BEEF-vdW on rescaled rev-vdW-DF2 geometries run on diffusion of subsurface B toward the Si/Ti-terminated Ti5Si3(0001) surface, 2.1 B atoms/nm², from its most stable site up to 2.15 Å deep to that on the surface (remark: not checked against measurements) finished: overall activation energy (no ZPE) = 2.42 eV